beta-Pb3(PO4)2 (R-3m): theory against experiment

### Bulk modulus
| source | value | notes |
|---|---|---|
| r2SCAN+rVV10 | 83.2 GPa | calculated |
| expt. | 43.93 GPa | trigonal high-pressure phase, 298 K, fit to data at 1.8-6 GPa, extrapolated to zero pressure, compression |